Formula, Symmetry, System, Method, Bader charge of Ag (in the lowest state) [e], Magnetic moment of Ag (in the lowest state) [μB], Relaxation volume (in the lowest state) [Å³], Shortest Ag-Si distance (in the lowest state) [Å], Shortest Ag-W distance (in the lowest state) [Å]
WSi2, "I4/mmm, tetragonal", Ag(i) migration, r²SCAN, -1.96, 0.0, 26.5, 2.21, 2.65